Calculations on the K_Al defect in AlSb [F-43m] (in the growth that favours it most, with chemical potentials relative to the elements of -1.21 eV for K and -0.43 eV for Al) with r2SCAN+rVV10 with HSE06 band edges (remark: not converged with the cell's size; not checked against measurements) yield a formation energy at the VBM for charge state +2 of 3.62 eV, a formation energy at the VBM for charge state 0 of 3.25 eV and a formation energy at the VBM for charge state -2 of 5.02 eV.